Computed values

AlB8 (space group P-3m1)
functional: DFT (r2SCAN)
heat of formation: 0.26 eV/atom

BiGeS4 (space group P-1, triclinic)
functional: r²SCAN+rVV10
heat of formation: -0.28 eV/atom

CrAuF7 (space group P-1, triclinic)
functional: r²SCAN+U+rVV10
heat of formation: -1.94 eV/atom

OsLa3O7 (space group Cmcm, orthorhombic)
functional: DFT (r2SCAN)
heat of formation: -2.96 eV/atom

Ru3CaSr5H18 (space group Imm2, orthorhombic)
functional: DFT (r2SCAN)
heat of formation: -0.70 eV/atom

dicobalt trioxide (Co2O3) (space group I-4m2, tetragonal)
functional: r²SCAN+U+rVV10
heat of formation: -0.89 eV/atom

In2W3Ti5 (space group Pmmm, orthorhombic)
functional: DFT (r2SCAN)
heat of formation: -0.15 eV/atom

CaSc2Ni (space group Pnma)
functional: DFT (r2SCAN)
heat of formation: -0.08 eV/atom

Ca3S4 (space group P2/m, monoclinic), non-spin-polarized
functional: r²SCAN+rVV10
heat of formation: -2.01 eV/atom

AlSi2Bi (space group C2/m, monoclinic)
functional: r²SCAN+rVV10
heat of formation: 0.09 eV/atom

MgZnSe2 (space group Pna21)
functional: hybrid DFT (HSE06)
heat of formation: -1.14 eV/atom

CrMoTi2 (space group P2_1/m, monoclinic)
functional: DFT (r2SCAN)
heat of formation: -0.01 eV/atom